According to SevenNet-l3i5+D3(BJ) (machine-learned potential), a neutral S-site vacancy (site 2 of 8) in Hf2 S8 Ti1 Zr1 [#156] (supercell size: 36 atoms, reference: pure elements) has a formation energy E_f of 3.52 eV.

According to SevenNet-l3i5 (machine-learned potential), a neutral Re-site vacancy in a sheet of Re1 S4 Zr1 (supercell size: 36 atoms, reference: pure elements) has a formation energy E_f of 3.38 eV.